At the r²SCAN + T-matrix and Boltzmann transport level, a Pt(Zn) center in ZnInGaO4 (R3m) (ordered host, defect charge +2, spin moment 2 μB per defect, carrier scattering of phonons omitted, defect density 1E20/cm³, direction-averaged) (remark: this method missed its lab check on dopants that give free carriers; the defect's scattering is probably a little low; leaves out scattering by the defect's spin or reorientation; the real, disordered material conducts heat much less well) shows a lattice thermal conductivity κL at 200 K of 21.0 W/(m K), a lattice thermal conductivity κL at 400 K of 11.4 W/(m K) and a lattice thermal conductivity κL at 600 K of 8.00 W/(m K). At the r²SCAN ΔSCF on r²SCAN+rVV10 geometries level, a C atom (in C16H41HfN4; bonded to 3 H and C; 3.0 Å above the adsorbate-free surface's top heavy atom; one of 7 alike) of reacted Hf(NEt2)4 (turned into C16H41HfN4 (with H from the slab, on O)) on α-cristobalite SiO2(101) surface with 4.9 single silanol groups per nm² (areal coverage of 0.61 per square nanometer) (remark: not checked against measurements; other products may be lower) shows a core-level C 1s binding-energy shift (relative to C bonded to 3 H and C in gaseous Hf(NEt2)4) of -0.19 eV, an initial-state part of the C 1s shift (relative to C bonded to 3 H and C in gaseous Hf(NEt2)4) of 0.32 eV and a final-state (screening) part of the C 1s shift (relative to C bonded to 3 H and C in gaseous Hf(NEt2)4) of -0.51 eV.